Simulation summary

When Hf(NO3)4 adsorbed on model SiOCH: methylated a-SiO2, 2.8 Si-CH3 nm⁻², 1.4 OH nm⁻² (simulation cell cross-section 1.45 nm²) is calculated with r²SCAN+rVV10 (remark: one patch of a glass that a learned potential made; the slab may have a lower form), the shortest hafnium–oxygen distance, from the molecule to the surface is 2.32 angstrom, the shortest oxygen–hydrogen distance, from the molecule to the surface is 2.09 angstrom and the Bader net charge of the adsorbate is -0.10 e.

We ran r²SCAN+rVV10 on trichloro(cyclopentadienyl)hafnium adsorbed on a-MoO3 with 4.1 OH/nm² (Mo native oxide model) (simulation cell cross-section 1.46 nm²) (remark: one patch of a glass that a learned potential made) and found that its shortest hafnium–oxygen distance, from the molecule to the surface is 2.19 angstrom, its shortest chlorine–hydrogen distance, from the molecule to the surface is 2.13 angstrom, its maximum Hf-Cl bond elongation upon adsorption is 9 % and its Bader net charge of the adsorbate is 0.11 e.